We ran r2SCAN+rVV10 on the (010) surface plane of NiPt3Si4 in P21/m, no. 11 (3.5 Å film) and found that its work function Φ is 4.85 eV.